Computed values

When Cu/Pt(100) (single adatom) is calculated with r2SCAN+rVV10, the distance to the nearest Pt atom (at the easiest hop's saddle) is 2.39 Å, the height above the clean surface's outermost atom (at the easiest hop's saddle) is 1.88 Å, the Bader charge (at the easiest hop's saddle) is 0.36 e and the magnitude of its Hirshfeld spin moment (at the easiest hop's saddle) is 0.00 μB.